| compound | symmetry | system | method | remark | result |
|---|---|---|---|---|---|
| wurtzite AlN alloyed with Be and Ge at 16.7% and 16.7% of the cation sites, respectively | - | zero external stress, single Al32Be8Ge8N48 SQS cell, concerted ferroelectric switching via layered hexagonal geometry | r2SCAN+rVV10 | this method missed its lab check; real films switch at far lower fields | ideal coercive field from the steepest point of the switching energy profile, forward 34.8 MV/cm; backward-switching intrinsic Ec, from the steepest gradient of the energy–polarization path 34.8 MV/cm |
| indium zinc oxide (amorphous, 1 In per 3 Zn) | - | Zn atom (bonded to 4 O at 1.98 to 2.04 Å), defect-free quenched configuration #6 | r²SCAN | such values missed their lab check; a learned potential made the glass | ⁶⁷Zn NQCC (C_Q) 17.5 MHz; electric-field-gradient (EFG) asymmetry η 0.49 |
| Al3Ru2 | I4/mmm | freestanding 0.66 nm (101) film, 11 atomic layers, symmetric Al termination, as-cut d12 = 0.58 Å to the subsurface Al layer, T = 300 K, I ∥ [1-1-1] | r²SCAN | not checked against measurements | ballistic electrical conductance per unit transverse length 3.28 G₀/nm; ballistic Landauer conductance per cross-sectional area G/A 0.384 ×10¹⁵ S/m²; specific ballistic conductance (G/A) divided by its bulk value 1.17; conductivity relative to bulk at the same constant relaxation time 1.10 |
| Al/V co-substituted Pca2₁ HfO2 (Al on 9.38% of cation sites, V on 9.38% of cation sites) | - | cell and ions relaxed to zero stress, single Hf26Al3V3O64 SQS cell | r2SCAN+rVV10 | - | effective CN of Al 5.0; mean bond length around Al 1.914 Å; effective CN of Hf 6.3; mean bond length around Hf 2.110 Å; effective CN of V 4.5; mean bond length around V 1.813 Å |
| zinc monoselenide | - | Sn-on-Se substitution (Sn_Se), 1×10^20 uncharged defects per cm³, each with 2 unpaired electrons | r2SCAN + T-matrix and Boltzmann transport | this method missed its lab check; leaves out scattering by the defect's spin or reorientation; rough, as its electronic state depends on the k-points; rough, as a distortion around the defect is nearly unstable | mean defect-induced phonon scattering rate at 0.5 THz 43 ns⁻¹; mean defect-induced phonon scattering rate at 1 THz 78 ns⁻¹; mean defect-induced phonon scattering rate at 1.5 THz 75 ns⁻¹; mean defect-induced phonon scattering rate at 2 THz 71 ns⁻¹; mean defect-induced phonon scattering rate at 3 THz 51 ns⁻¹ |
| surface reaction Rh(CH2CHCH2)(CO)2* → Rh(CH2CHCH)(CO)2* + H* over MnP-structured RhSi(011), Si-terminated, axes b < a < c, with a preadsorbed Rh density of 20.2 per nm² | - | 1.58 nm² surface supercell | rev-vdW-DF2 | this method missed its lab check on clean surfaces' barriers; the barrier may be too high, as the path starts above the reactants' lowest state | transition-state energy relative to the gas-phase reactant -3.68 eV |
| a-InGaZnO (In:Ga:Zn = 5:1:3) | - | O atom (bonded to 3 In; 2.96 Å from the defect) at interstitial H (charge -1; as H on metal; nearest metals In at 1.8 Å, In at 1.9 Å, Zn at 2.8 Å, Ga at 2.9 Å and Zn at 3.2 Å) | LAK on r2SCAN geometries | such values missed their lab check; a learned potential made the glass; usually not the lowest form at this charge; the sign means little, as η is near 1 | ¹⁷O quadrupole coupling constant (C_Q) 4.70 MHz |
| the reaction Ni(acac)2(g) + 3 N2H4(g) → Ni(s) + 6 HCN(g) + 4 CO(g) + 10 H2(g) | - | acac: acetylacetonate | ωB97M(2) with measured sublimation enthalpies | the same calculation in ωB97M-V missed its lab check | reaction enthalpy at 298 K 9.07 eV |
| interstitial Ag in a-SiOₓ with stoichiometry parameter x = 1.5 | - | most stable site in each amorphous cell, cell-averaged | DD-PBE0 on r2SCAN geometries | not checked against measurements; the glass is a bond-switching model; charge or spin leaves the guest in some cells | (+/0) charge transition level above the VBM 3.16 eV; (0/-) charge transition level above the VBM 3.74 eV |
| monoclinic hafnium(IV) oxide | P2_1/c | Sr-on-Hf substitution adjacent to a W-on-Hf substitution (Sr_Hf–W_Hf), charge -2, spin 1, about C1 symmetry, nucleus: Sr with 7 O at 2.27 to 2.47 Å, part of the defect, 3.34 Å from the atom with the most spin | HSE | the isotropic part lacks core polarization | principal HFCC A(⁸⁷Sr), smallest in magnitude -0.70 MHz; intermediate-magnitude principal value of the ⁸⁷Sr hyperfine tensor -0.77 MHz; strontium-87 hyperfine tensor eigenvalue with the largest absolute value -1.14 MHz |
| surface reaction cyclo[C(CH2CH3)(SiI)CHCHCHCH]* → (EtCp)* + SiI* over Ni/Si-terminated NiSi(010), axis setting b < a < c | - | - | rev-vdW-DF2 | - | C-Si separation at the saddle point for the dissociating bond 2.33 Å; abs(ν_imag) at the TS, rigid slab 171 cm-1; net atomic Bader charges summed over the adsorbate in the transition state -0.57 e; ΔE_ZPE‡ for the forward reaction -0.05 eV |
| gallium zinc oxide (amorphous, 2 Ga per 1 Zn) | - | O atom (neighbours Ga at 1.85 Å (which has 4 O), Ga at 1.93 Å (3 O), Zn at 2.08 Å (4 O); 3.7 Å from the defect) at an O vacancy holding one H (charge -1; as H on metal; the missing O was bonded to 2 Ga and 1 Zn; nearest metals Ga at 1.8 Å, Ga at 1.9 Å, Ga at 3.1 Å, Ga at 3.1 Å and Zn at 3.3 Å) | r2SCAN ΔSCF | not checked against measurements; a learned potential made the glass; metals trap two of the electrons; without the cell's charged background, about 0.2 eV higher per unit of positive charge | O 1s binding energy relative to the average for oxygen in the defect-free film 0.02 eV |
| reaction cyclo[C(CH)CHCHCHCH]* → cyclo[CCHCHCHCH]* + CH* on Si-terminated HfSi(210) (axes b < c < a) | - | - | harmonic transition-state theory on r2SCAN+rVV10//rev-vdW-DF2 | the same calculation in rev-vdW-DF2 missed its lab check on barriers | decadic logarithm of the forward rate coefficient in s⁻¹ at 200 °C -3.0; decadic logarithm of the forward rate coefficient in s⁻¹ at 300 °C -0.1; decadic logarithm of the forward rate coefficient in s⁻¹ at 400 °C 1.9; base-10 logarithm of the per-site reverse rate constant in s⁻¹ at 300 °C and unit coverages -3.9 |
| otherwise clean Ge(001)-2×1 | - | reaction GeCl3* → GeCl2* + Cl* (decomposition of an adsorbed fragment; the group's Cl moves to a surface Ge atom that is two bonds from its site, and its Ge atom bonds to a surface Ge atom that is two bonds from its site) at the two atoms of one dimer (Ge-GeCl3 and Ge-Cl), 2.56 nm² cell | transition-state theory on rev-vdW-DF2//r2SCAN+rVV10 | r2SCAN+rVV10 missed its lab check on barriers; a higher saddle may lie on the way; a state with two lone dangling bonds may have a lower, spin-polarized form; other bonds change too | log10(k/s⁻¹) at 300 °C 7.6; log10(k/s⁻¹) at 400 °C 8.5; log10(k/s⁻¹) at 500 °C 9.1 |
| aqueous-phase TS2 for H3O⁺ acid hydrolysis of the Si-O bond in the SiO2 model cluster Si(OH)F2-OSiH3 | - | 4 further explicit waters, etchant at 1 mol/L, associative path; at this point: H transfer | ωB97M-V/SMD//B3LYP-D4 | - | Si(central)–O(leaving) Wiberg index 0.71; net atomic charge of the silicon centre from intrinsic atomic orbitals 1.98 e; intrinsic atomic orbital (IAO) charge of the departing oxygen -1.02 e |
| formation of HCl and Si(OH)(SiH3)(OSiH3)2 from HOCl and SiH(SiH3)(OSiH3)2 in aqueous solution | - | 1 mol dm⁻³ in pure water, undissociated forms, no explicit solvent | PBE0-D3(BJ)/SMD//B3LYP-D4 | checked against only a few measurements | ΔG at 25 °C -358.4 kJ mol⁻¹ |